DFT results

| Compound | Space group | System | Functional | Remark | Result |
|---|---|---|---|---|---|
| wurtzite AlN | P63mc | N on Al's site, net spin 0 μB at charge 0 and 1 μB at charge -1, in a metastable form at charge 0 | HISS | a lower electronic state was found; such values missed their lab check | emission FWHM at 0 K for electron capture in charge state 0 0.65 eV; emission FWHM at 0 K for hole capture in charge state -1 0.62 eV |
| monoclinic HfO2 | - | substitutional mercury on the hafnium site (HgHf), net magnetization 1 μB (q = +1), 0 μB (q = 0) | DD-r2SCAN | the host also self-traps holes; such values missed their lab check | emission FWHM at 0 K for hole capture in charge state 0 0.38 eV |